Simulation summary

Formula & Case & Theory & Remark & Maximally elongated Al–Al bond length at maximum stress [Å] & Radius of the largest empty sphere at the stress maximum, to the nearest atomic centre [Å] & Largest in-plane relative displacement of adjacent atoms at the maximum stress [Å] \\
\hline
Bi substituting for Al at the Σ9 (221)[1-10] symmetric tilt grain boundary in fcc Al & 0 K tensile test normal to the grain boundary with no lateral cell relaxation, one Bi atom for every 0.48 nm² of boundary, 80-site bicrystal model measuring 5.6 Å in its narrowest direction with a boundary every 14 Å, original gauge length for strain taken as the clean bicrystal's length & r2SCAN & a rearranged structure's, as it gave way in part first, so it may depend much on the loading steps & 6.29 & 3.3 & 2.8 \\